Simulation summary

crystal & space group & method & remark & result & experimental value \\
\hline
CsK2FeO4 & Fmm2 & r2SCAN+U & - & highest magnetic moment on any atom 2.32 μB; saturation magnetic polarisation Js 0.00 T; E(lowest non-FM order) − E(FM) -2 meV per magnetic atom & - \\
I10La6Pd & No. 139 & r2SCAN+rVV10 & - & highest magnetic moment on any atom 0.09 μB; saturation magnetic polarisation Js 0.00 T; magnitude of the spin polarization at the Fermi level 7 % & - \\
CrTiOBr7 & Fmm2 & PBE & - & highest magnetic moment on any atom 1.76 μB; saturation magnetic polarisation Js 0.02 T; E(lowest non-FM order) − E(FM) 0.0 meV per magnetic atom & - \\
RbCr3O6 & C2/m & r²SCAN & - & highest magnetic moment on any atom 2.09 μB; saturation magnetic polarisation Js 0.68 T; magnitude of the spin polarization at the Fermi level 100 %; E(lowest non-FM order) − E(FM) 7 meV per magnetic atom & - \\
UPtAs & P-3m1 & r²SCAN & - & highest magnetic moment on any atom 2.55 μB; saturation magnetic polarisation Js 0.00 T; magnitude of the spin polarization at the Fermi level 0.0 %; E(lowest non-FM order) − E(FM) -15.3 meV per magnetic atom & - \\
Ge2LaMnRh & No. 119 & r²SCAN & - & highest magnetic moment on any atom 3.63 μB; saturation magnetic polarisation Js 0.00 T; magnitude of the spin polarization at the Fermi level 0.0 %; E(lowest non-FM order) − E(FM) -74 meV per magnetic atom & - \\
Fe2O5Sr2 & No. 46 & r2SCAN+U+rVV10 & - & highest magnetic moment on any atom 3.89 μB; saturation magnetic polarisation Js 0.00 T; E(lowest non-FM order) − E(FM) -242 meV per magnetic atom & Fe2O5Sr2 (Pnma): ordered moment = 4.5 μB (for Fe, 77 K) \\
LaScSi & No. 139 & PBE & - & highest magnetic moment on any atom 0.16 μB; saturation magnetic polarisation Js 0.00 T; magnitude of the spin polarization at the Fermi level 0.0 %; E(lowest non-FM order) − E(FM) -1 meV per magnetic atom & - \\
CoLaNiSi2 & No. 119 & r²SCAN & - & highest magnetic moment on any atom 1.23 μB; saturation magnetic polarisation Js 0.22 T; magnitude of the spin polarization at the Fermi level 4 %; E(lowest non-FM order) − E(FM) 18 meV per magnetic atom & - \\
Cu7LaO12 & No. 204 & r²SCAN & - & highest magnetic moment on any atom 0.75 μB; saturation magnetic polarisation Js 0.00 T; E(lowest non-FM order) − E(FM) -95 meV per magnetic atom & - \\
MnTeO3 & P63mc & r2SCAN+U & - & highest magnetic moment on any atom 4.24 μB; saturation magnetic polarisation Js 0.00 T; E(lowest non-FM order) − E(FM) -38.1 meV per magnetic atom & - \\
EuO8SrU2 & No. 166 & r²SCAN & the magnetic order is undecided & highest magnetic moment on any atom 6.26 μB; saturation magnetic polarisation Js 0.50 T; magnitude of the spin polarization at the Fermi level 100 %; E(lowest non-FM order) − E(FM) 0.0 meV per magnetic atom & - \\
CuFe2O4 & No. 11 & r²SCAN & - & highest magnetic moment on any atom 3.74 μB; saturation magnetic polarisation Js 0.16 T; E(lowest non-FM order) − E(FM) -188 meV per magnetic atom & CuFe2O4 (tetragonal spinel, I41/amd): saturation magnetisation = 0.17 T \\
FOV & No. 92 & r2SCAN+rVV10 & - & highest magnetic moment on any atom 1.51 μB; saturation magnetic polarisation Js 0.72 T; E(lowest non-FM order) − E(FM) 37.2 meV per magnetic atom & - \\
F6LiMnV & No. 102 & PBE & - & highest magnetic moment on any atom 4.15 μB; saturation magnetic polarisation Js 0.32 T; E(lowest non-FM order) − E(FM) -23 meV per magnetic atom & - \\
WMn3B4 & Cm & PBE & - & highest magnetic moment on any atom 1.61 μB; saturation magnetic polarisation Js 0.00 T; magnitude of the spin polarization at the Fermi level 0.0 %; E(lowest non-FM order) − E(FM) -10 meV per magnetic atom & - \\